DFT results

r²SCAN predicts that La substituting for W in W (Im-3m) (6.25% La) has a lattice constant a of 3.202 Å, a mean distance from the doped site to its 8 nearest neighbours of 2.811 Å and a change in volume per atom of 3.200 %.
SG4 predicts that a (110) film of CdSiSb₂ (~9 Å thick, indexed on the ordered crystal's axes) has an electron affinity of 4.31 eV.
GGA-PBEsol predicts that the neutral Na vacancy (Vac(Na)) (site 1 of 2) in Na₂NiVF₇ (#74) (44-atom supercell, referenced to the pure elements) (remark: not the ground state) has a formation energy of 2.45 eV.
r²SCAN predicts that P substituting for O in Li2O (Pnma) (25% P) (remark: doubtful) has a net spin moment of the cell of 0.250 μB and a largest spin moment on one atom of 0.165 μB.
HSE gives the (001) RhAu₈ surface (#139) (t_film = 4.1 Å) (remark: doubtful) a density of states within about 0.2 eV of the Fermi level of 0.404 states/eV per atom.
MACE-MPA-0 (machine-learned potential) gives Li₃AgBi₄Zr₂O₈Se₄ (#21) a volume of 16.0 Å³ per atom.
EAM (force field) gives the (100) Ta₃Pd surface (#65) (t_film = 10.3 Å) a surface energy of 2.17 J/m².
GGA-PBEsol predicts that V₂Te₃ (#148) (remark: not the ground state) has a net magnetic moment of 0.68 μB per atom.